Simulation summary

compound  symmetry  case  functional  result
CsNaMgO2  C2/c  (110) surface, 10.0 Å film  r²SCAN  CBM depth below vacuum 0.47 eV
CdHgSe2  Cm  (010) surface, 4.3 Å film  SevenNet-0 (machine-learned potential)  surface energy σ 0.14 J/m^2
Ti3RhZn2  P4mm  (110) surface, 4.4 Å film  r²SCAN  surface energy σ 1.81 J/m^2
MoRuCoSi3  R3m  -  BEEF-vdW  DOS within ~0.4 eV of EF 0.373 states/eV per atom
Ir2HfY  P4/mmm  Nb_Hf center, 1 in 8  PET-OMat-S (machine-learned potential)  substitutional energy 1.50 eV
ScMgS2  R-3m  -  optB86b-vdW  DOS within ~0.4 eV of EF 0.452 states/eV per atom
FeCo4Pd4Pt  Pmm2  -  PET-OMat-S (machine-learned potential)  transverse wave speed cT in a polycrystalline solid 2.664 km/s; elastic Debye temperature θD 371.2 K
SrGeF  -  (11-20) slab, about 8 Å thick (on the ordered crystal's own axes), with Pb for the outermost Ge  rMS-RPBEl  E_vac − E_VBM 3.26 eV